First-principles data

crystal, space group, system, method, result
Ag2CdI4 (101) surface, I-42m, film thickness 5.7 Å, PET-MAD-S 1.6 (machine-learned potential), E_surf 0.11 J/m²
Tl3Cd2I7, Pbam, "(010) surface, 7.4 Å film", PBEsol, IP 5.79 eV
Rb6TeSe5, P31m, -, r2SCAN, E_f -1.09 eV atom⁻¹
VPt3S8, P-3m1, -, HSEsol, maximum local spin moment 1.242 μB
Pt3Ni5 (110) surface, P4/mmm, film thickness 5.6 Å, PBEsol, N(E) within ~0.2 eV of EF 1.763 states/eV per atom; spin polarisation of the electronic states near the Fermi level -49.19 %; maximum local spin moment 0.816 μB
CuPbAsS3, Pmn21, "neutral interstitial H atom, 24-atom supercell, referenced to the pure elements", SevenNet-0 (machine-learned potential), formation energy E_f 0.30 eV
Sb2SSeTe, -, isolated sheet, HSE06, IP 5.36 eV
Sr4Ca3, -, "(110)-oriented slab, thickness ≈ 10 Å, indexed as {110} in the underlying cubic cell", HSE06, workfunction 2.60 eV
Sr3Ca2Sb3, P63/mcm, "Ba-on-Ca substitution, 1 of 8 replaced", r2SCAN+SOC, N(E) within ~0.4 eV of EF 0.284 states/eV per atom
SrNiGe3 (100) surface, I4mm, film thickness 4.3 Å, rev-vdW-DF2, N(E) within ~0.2 eV of EF 0.724 states/eV per atom
Ta3W3Mo2, Immm, "(100) surface, 8.0 Å film", r2SCAN, E_surf 3.81 J/m²
Mg2Pb3S3Se2, Cm, "neutral S vacancy (site 1 of 3), 30-atom cell, from the pure elements", PBEsol, formation energy E_f 2.66 eV